First-principles data

When octafluorocyclobutane adsorbed on hydroxylated monoclinic HfO2(-111), with 2.3 terminal OH and 2.3 bridging OH per nm² (coverage 0.76 per nm², intact) is calculated with HSE06-D3//r2SCAN+rVV10 (remark: not checked against measurements), the adsorption energy, negative when adsorption is favourable is -0.46 eV. When the reaction SiF* → F* + Si* on Si-terminated IrSi(011) (axes b < a < c) is calculated with optB88-vdW//rev-vdW-DF2 (remark: the same calculation in rev-vdW-DF2 missed its lab check), the forward activation barrier from the adsorbed reactant is 0.55 eV. We ran r2SCAN+rVV10//rev-vdW-DF2 on Mo(CH2CHCH2)Cp(CO)2 adsorbed on Mo(110) precovered with 1.1 (Cp) per nm² (1.75 nm² cell) (remark: the same calculation in rev-vdW-DF2 missed its lab check on clean surfaces; it may split as it lands) and found that its surface binding energy of the adsorbate, Eb (negative if bound) is -5.71 eV and its adsorption energy difference from the bare surface (positive if weaker) is 0.04 eV. We ran DFT (PBEsol) on Ga migration by the vacancy mechanism in fluorite-type CoSi2 (Fm-3m) (path: the lowest for long-range travel, on Co's site, paired with a vacancy of Co) (remark: not checked against measurements) and found that its activation barrier for hopping is 3.17 eV, its activation volume for migration (positive when the barrier increases with pressure) is 6.9 Å^3, its dE_m/dε for in-plane biaxial strain, (001) plane (ε > 0 in tension, min. over orientations) is -140 meV/%, its rate of change of the diffusion barrier with equibiaxial tensile strain in the (001) plane, highest value over orientations is -14 meV/%, its smallest signed change in migration barrier per unit tensile strain over all orientations, uniaxial stress along [100] is -52 meV/% and its upper limit over orientations of the slope of hopping barrier versus tensile strain, uniaxial loading along [100] is 26 meV/%.